DFT results

Compound & Symmetry & Theory & Calculated minimum direct gap minus fundamental gap from G0W0 with spin-orbit coupling [eV] \\
\hline
double perovskite Pb$_2$MgTeO$_6$ & No. 148 & G₀W₀@r²SCAN (with r²SCAN's spin-orbit coupling added) & 0.02 \\
LiPbF$_3$ & No. 161 & G₀W₀@r²SCAN (with r²SCAN's spin-orbit coupling added) & 0.00 \\
lithium metagermanate & No. 36 & G₀W₀@r²SCAN (with r²SCAN's spin-orbit coupling added) & 0.03 \\